Q: What does r²SCAN give for trigonal O$_{6}$RuSbTl (P312, #149)?
A: The sizes of spin moments (with spin-orbit coupling, Ru) is 1.15 μB and the net spin moment (with spin-orbit coupling) is 2.00 μB per formula unit.

Task: estimate the r²SCAN result for Pt2NiSn (I4/mmm).
Answer: sizes of spin moments (with spin-orbit coupling, Ni) 0.45 μB

Q: What does r²SCAN give for monoclinic PtRuV$_{2}$ (C2/m, #12)?
A: The sizes of spin moments (with spin-orbit coupling, V) is 0.40 μB.

Task: estimate the r²SCAN+rVV10 result for tetragonal Cl$_{6}$CuHgRb$_{2}$ (I4/mmm, #139).
Answer: sizes of spin moments (with spin-orbit coupling, Cu) 0.52 μB

Q: What does r²SCAN+rVV10 give for Rb4Np3S10 (I4/mmm)?
A: The sizes of spin moments (with spin-orbit coupling, S) is 0.15 μB and the net spin moment (with spin-orbit coupling) is 4.70 μB per formula unit.

Task: estimate the r²SCAN result for Sr3IrO6 (P1).
Answer: sizes of spin moments (with spin-orbit coupling, Ir) 1.09 μB

Task: estimate the r²SCAN+rVV10 result for monoclinic Cs$_{3}$PaPu$_{2}$Te$_{6}$ (C2/m, #12).
Answer: sizes of spin moments (with spin-orbit coupling, Pa) 1.09 μB, sizes of spin moments (with spin-orbit coupling, Pu) 5.05 μB and net spin moment (with spin-orbit coupling) 11.63 μB per formula unit

Q: What does r²SCAN give for In2CrPuO8 (Cmmm)?
A: The sizes of spin moments (with spin-orbit coupling, Cr) is 1.65 μB, the sizes of spin moments (with spin-orbit coupling, Pu) is 2.09 μB and the net spin moment (with spin-orbit coupling) is 3.89 μB per formula unit.

Q: What does r²SCAN give for tetragonal Al$_{2}$CuIr$_{2}$Ti$_{2}$V (P-4m2, #115)?
A: The sizes of spin moments (with spin-orbit coupling, V) is 2.00 μB and the net spin moment (with spin-orbit coupling) is 2.15 μB per formula unit.

Q: What does r²SCAN+U+rVV10 give for monoclinic Cl$_{5}$CuNp (C2/c, #15)?
A: The sizes of spin moments (with spin-orbit coupling, Np) is 2.74 μB and the net spin moment (with spin-orbit coupling) is 2.88 μB per formula unit.

Q: What does r²SCAN give for trigonal CdCrO$_{6}$Pu (P-31c, #163)?
A: The sizes of spin moments (with spin-orbit coupling, Cr) is 2.12 μB, the sizes of spin moments (with spin-orbit coupling, Pu) is 1.49 μB and the net spin moment (with spin-orbit coupling) is 3.91 μB per formula unit.

Q: What does r²SCAN+rVV10 give for monoclinic CeCs$_{3}$Te$_{6}$U$_{2}$ (C2/m, #12)?
A: The sizes of spin moments (with spin-orbit coupling, Ce) is 1.08 μB, the sizes of spin moments (with spin-orbit coupling, U) is 2.68 μB and the net spin moment (with spin-orbit coupling) is 6.77 μB per formula unit.